Computed values

Formula; Functional; Remark; W_sep [J m-2]; min(W_sep, 2γ_metal) [J m-2]; Contact angle [deg]
Pt(111) in contact with ZrO2(001) (baddeleyite type); r2SCAN+rVV10; this method failed a lab check: a work of adhesion's change between two substrates; 1.41; 1.41; 109